ZnCoHf2 (space group P4/mmm) | DFT (r2SCAN) | ρ × λ (worst axis): 28.5 ×10⁻¹⁶ Ω m²
MoP4O12 (space group P-1) | r2SCAN+U | Curie–Weiss temperature: -6.0 K
Pu2Br3Cl (space group C2/m) | r2SCAN+rVV10 | minimum plutonium–chlorine bond distance d_min: 2.86 angstrom | minimum plutonium–bromine bond distance d_min: 3.01 angstrom
NbRu2Ge (space group I4/mmm) | DFT (r2SCAN) | Re(ε) at 633 nm: 24 | imaginary part of the dielectric function at 633 nm: 25